DFT results

| formula | symmetry | system | functional | remark | result |
|---|---|---|---|---|---|
| tetragonal Lu2Ge2O7 | - | - | DSH | - | theoretical minimum vertical band gap 7.346 eV |
| trigonal In4Al2P5As | P3m1 | (0001)-plane biaxial strain: +0.8% | vdW-DF3-opt2 | - | theoretical minimum vertical band gap 0.630 eV |
| orthorhombic Ir2Pd2CoNi3Si4 | Fmm2 | ordered C2 structure | HSE06 | doubtful: it includes the strain energy of another functional's geometry | energy difference ΔE with respect to the Fmm2 ordered configuration -0.518 meV per atom |
| monoclinic C4H12Cl2PtS2 | P2_1/c | 1.5 GPa | vdW-DF-C09 | doubtful | harmonic average of the effective mass of holes over crystal directions 9.070 mₑ |